Simulation summary

| Crystal | Space group | System | experiment | Functional | Remark | Result |
|---|---|---|---|---|---|---|
| CaGeTe2 | #166 | P = 3 GPa | - | mTASK | - | calculated lowest direct bandgap 1.903 eV |
| Pt8VNb | #65 | - | - | GGA-PBEsol | without LO-TO splitting | highest Γ-point phonon frequency 261 cm⁻¹ |
| Zr2SSe2Te | #6 | - | - | rVV10 | - | volume 27.1 A^3/atom |
| CdNi4Sc | #216 | - | - | SCAN | - | DOS within ~0.2 eV of EF 0.616 states/eV per atom |
| FeInNAs | #160 | - | - | TASK | doubtful | electron spin polarization in an energy window around EF -19.66 % |
| SnVZr | #129 | - | - | optB88-vdW | - | formation energy from the elements -0.28 eV per atom |
| AlNaFr2F6 | #225 | - | - | PET-MAD-S 1.6 (machine-learned potential) | - | formation energy from the elements -3.35 eV per atom |
| PbGaZn2Li | #119 | - | - | vdW-DF-C09 | - | DOS within ~0.2 eV of EF 0.318 states/eV per atom |
| BeHg2SSe2 | #156 | - | - | PET-MAD-S 1.6 (machine-learned potential) | - | lowest zone-centre optic mode frequency (negative when imaginary) 11.48 cm⁻¹ |
| B35 FeGe | - | -3.6% [1-100] uniaxial strain | unstrained FeGe (B20, P213): saturation moment per atom 0.5 μB (bulk, field-saturated helimagnet) | rev-vdW-DF2 | - | total magnetic moment per atom 0.68 μ_B/atom |
| AlBN2 | #156 | - | - | r²SCAN | without LO-TO splitting | highest Γ-point phonon frequency 1023 cm⁻¹ |
| Hg2CdSe3 | #156 | - | - | GGA-PBEsol | - | volume 28.6 A^3/atom |
| HfCuAs2 | #166 | - | - | r²SCAN | - | ρ_calc 8.686 g/cm³; average nearest-neighbour interatomic distance 2.636 angstrom; a 3.819 angstrom; cell length c 17.80 angstrom; average distance from the Cu site to its 6 nearest neighbors 2.613 angstrom |
| NiSc | Cmcm | - | - | HSE06 | - | transverse elastic wave velocity in the polycrystal 2.732 km s⁻¹; θD^el 359.6 K |
| Na4OBrI | #107 | - | - | LDA | doubtful: it includes the strain energy of another functional's geometry | formation energy from the elements -1.57 eV per atom |
| SnAl2ZnN4 | #82 | - | - | GGA-PBEsol | - | C13 139.8 GPa; C33 239.9 GPa; C44 134.5 GPa; Voigt-Reuss-Hill Poisson ratio ν_VRH 0.278; aggregate compressional wave velocity VP 7.578 km s⁻¹; transverse elastic wave velocity in the polycrystal 4.205 km s⁻¹ |
| AgGeSeS2 | #12 | -1.5% biaxial strain parallel to (001) | - | rVV10 | - | volume 23.5 A^3/atom |
| VCsBr6 | #12 | - | - | r²SCAN | - | formation energy from the elements -1.22 eV per atom |
| epsilon-InAu3 | - | +1.5% biaxial strain parallel to (001), zero out-of-plane strain | - | r²SCAN | without LO-TO splitting | highest Γ-point phonon frequency 139 cm⁻¹ |
| VNbNiO6 | #1 | - | - | r²SCAN | - | polycrystalline shear modulus in the Voigt-Reuss-Hill approximation 36.44 GPa; Young's modulus (Voigt–Reuss–Hill average) 98.29 GPa; largest atomic spin magnetic moment 1.674 Bohr magnetons; Voigt-Reuss-Hill Poisson ratio ν_VRH 0.349; aggregate compressional wave velocity VP 5.696 km s⁻¹; transverse elastic wave velocity in the polycrystal 2.745 km s⁻¹ |
| Ru2CuAl3 | Cmmm | at 7.5 GPa | - | SOGGA | - | volume 12.5 A^3/atom |
| AlNb2 | #69 | - | - | HSE06 | doubtful: it includes the strain energy of another functional's geometry | formation energy from the elements -0.25 eV per atom |
| PtCo2Fe | #123 | - | - | SevenNet-l3i5 (machine-learned potential) | - | formation energy from the elements -0.14 eV per atom |
| Mg2BrI3 | Pm | - | - | r²SCAN+D3(BJ) | - | volume 32.7 A^3/atom |